First-principles data

Calculations on silicon substituting for arsenic (Si_As) in ordered InP0.75As0.25 in R3m, no. 160 (substituted fraction x = 1/4) with DFT-LDA (remark: doubtful: the moment doesn't fit the electron count, so bands are partly filled on this k-mesh) yield a net magnetic moment of the simulation cell (spin only) of 0.555 μB and a largest single-site spin moment (m_max) of 0.138 μB.
Calculations on BNT in C2/m, no. 12 with MACE-MPA-0 (machine-learned potential) yield an E_form of -2.57 eV per atom.
With DFT-LDA, we obtain for arsenic substituting for selenium (As_Se) in a sheet of ordered In0.5Ga0.5S0.5Se0.5 (substituted fraction x = 1/9) (remark: doubtful) an electron work function of 5.48 eV.
Calculations on aluminum substituting for silicon (Al_Si) in β-carborundum (substituted fraction x = 1/16) with DFT (PBE) (remark: doubtful: it includes the strain energy of another functional's geometry) yield a ΔE_sub of 1.64 eV.
Calculations on the (10-10) surface plane of As2 Mo1 Nb1 in P-3m1, no. 164 (5.8 Å thick layer) with r2SCAN+SOC (remark: doubtful: it includes the strain energy of another functional's geometry) yield a surface energy γ of 1.23 J m⁻².
Calculations on a sheet of Sb2STe2 in R3m (2 layers) with HSE03 yield a calculated minimum vertical band gap of 0.493 eV.
Calculations on a (111) film of Mg3Lu (about 10 Å thick, with Sc for the outermost Lu) with DFT-LDA yield an electron work function of 3.77 eV.
Calculations on a neutral germanium-site vacancy (V_Ge) in antifluorite dicalcium germanide (48 atoms per supercell) with DFT-LDA yield a net magnetic moment of the simulation cell (spin only) of 0.002 μB and a largest single-site spin moment (m_max) of 0.000 μB.